DFT results

r2SCAN run on LaCl₂ [I4/mmm] finished: density = 4.42 g/cm³, energy above competing phases = 54 meV/atom, cohesive energy = 4.61 eV/atom, states at Fermi level = 0.30 per eV per atom
r2SCAN+rVV10 run on TaInO₃ [R3̄] finished: density = 6.77 g/cm³, energy above competing phases = 95 meV/atom, cohesive energy = 6.35 eV/atom
r2SCAN run on Ni₃Zr₃Sb₄ [I4̄3d] finished: density = 8.28 g/cm³, energy above competing phases = 16 meV/atom, cohesive energy = 4.84 eV/atom
r2SCAN run on GaTeCl [Pnnm] finished: density = 4.27 g/cm³, energy above competing phases = -52 meV/atom, cohesive energy = 3.00 eV/atom [experiment: GaTeCl (phase not stated): density = 4.17 g/cm³]
r2SCAN+rVV10 run on MnRbAs [P4/nmm] finished: density = 4.58 g/cm³, energy above competing phases = -153 meV/atom, cohesive energy = 3.11 eV/atom
r2SCAN run on HfMo2O8 [P213] finished: density = 4.31 g/cm³, energy above competing phases = -5 meV/atom, cohesive energy = 6.22 eV/atom
r2SCAN run on monoclinic ZrNa₂Cl₆ finished: density = 2.52 g/cm³, energy above competing phases = -28 meV/atom, cohesive energy = 3.87 eV/atom [experiment: ZrNa2Cl6 (P-3m1): density = 2.34 g/cm³]
r2SCAN+rVV10 run on Th₃P₄ [I4̄3d] finished: density = 8.42 g/cm³, energy above competing phases = -103 meV/atom, cohesive energy = 6.39 eV/atom [experiment: density = 8.44 g/cm³ (cubic, 298 K)]
r2SCAN run on PtMn₃ [P4̄m2] finished: density = 10.25 g/cm³, cohesive energy = 4.31 eV/atom, states at Fermi level = 0.59 per eV per atom
r2SCAN+D4 run on Nb₂LiSe₄ [P3̄m1] finished: density = 6.08 g/cm³, states at Fermi level = 0.481 per eV per atom
r2SCAN run on SnTiO₄ [P2/c] finished: density = 5.79 g/cm³, energy above competing phases = 21 meV/atom, cohesive energy = 5.80 eV/atom
r2SCAN+rVV10 run on InBiTeSe₂ [R3m] finished: density = 6.97 g/cm³, energy above competing phases = 68 meV/atom, cohesive energy = 3.06 eV/atom
r2SCAN+rVV10 run on ordered InSe₀.₇₅S₀.₂₅ [R3m] finished: density = 5.27 g/cm³, energy above competing phases = 5 meV/atom, cohesive energy = 3.38 eV/atom
r2SCAN+rVV10 run on MgInSiSe3 [P-31m] finished: density = 4.33 g/cm³, cohesive energy = 3.66 eV/atom
r2SCAN run on Zn₂Ca [P6₃/mmc] finished: density = 4.86 g/cm³, energy above competing phases = 21 meV/atom, cohesive energy = 1.97 eV/atom, states at Fermi level = 0.43 per eV per atom
r2SCAN run on Rh₆YbSi₄ [P6̄m2] finished: density = 9.51 g/cm³, energy above competing phases = -37 meV/atom, cohesive energy = 5.85 eV/atom, states at Fermi level = 0.70 per eV per atom
r2SCAN run on Cu₂OF₂ [Ibam] finished: density = 5.47 g/cm³, energy above competing phases = 16 meV/atom, cohesive energy = 3.88 eV/atom
r2SCAN+rVV10 run on ZnCuCsS₂ [I4̄m2] finished: density = 4.95 g/cm³, energy above competing phases = 13 meV/atom, cohesive energy = 3.49 eV/atom [experiment: ZnCuCsS2 (tetragonal, I4/mmm): density = 4.78 g/cm³ (X-ray density)]
r2SCAN run on Mg2Hg [P4/nmm] finished: density = 6.31 g/cm³, energy above competing phases = 56 meV/atom, cohesive energy = 1.46 eV/atom, states at Fermi level = 0.41 per eV per atom
r2SCAN run on GaGeSiAs [R3m] finished: density = 4.63 g/cm³, energy above competing phases = 34 meV/atom, cohesive energy = 3.76 eV/atom
r2SCAN run on CoMnAs [Pnma] finished: density = 7.87 g/cm³, energy above competing phases = 37 meV/atom, cohesive energy = 3.90 eV/atom, states at Fermi level = 0.26 per eV per atom
r2SCAN+rVV10 run on TiAuCd3 [P4/nmm] finished: density = 10.03 g/cm³, energy above competing phases = 13 meV/atom, cohesive energy = 2.72 eV/atom, states at Fermi level = 0.41 per eV per atom
r2SCAN run on Mg2Ru2Ge [I4/mmm] finished: density = 6.86 g/cm³, energy above competing phases = 121 meV/atom, cohesive energy = 4.13 eV/atom, states at Fermi level = 0.69 per eV per atom
rev-vdW-DF2 run on Li2PdBr6 [P-31m] finished: density = 4.36 g/cm³, energy above competing phases = -27 meV/atom